First-principles data

## Ir-Zn compound IrZn₈ [#139], (100) face, t_film = 12.2 Å
HSE06 results
remark: doubtful
density of states within about 0.2 eV of the Fermi level: 0.272 states/eV per atom

## Ce-Ag-Cd compound CeAgCd₂ [#225], (110) face, t_film = 5.0 Å
r²SCAN results
density of states within about 0.2 eV of the Fermi level: 2.071 states/eV per atom
spin polarisation near the Fermi level: 75.93 %
largest spin moment on one atom: 0.918 μB